1. Co-substituted Pbca Hf0.5Zr0.5O2 (antipolar orthorhombic), Co/(all cations) = 3.12%, compensating O vacancy site fraction = 1.56%, stress-free, one quasi-random Zr16Hf15CoO63 cell: r²SCAN+rVV10 Bader charge of Co (average) 1.36 e, Bader charge of Hf (average) 2.73 e, Bader charge of Zr (average) 2.69 e, Bader charge of O (average) -1.35 e
2. CoAl [Pm-3m]: r2SCAN meta-GGA (remark: run without spin, though r2SCAN would give the crystal moments) mean Bader charge on cobalt -2.05 e, mean Bader charge on aluminum 2.05 e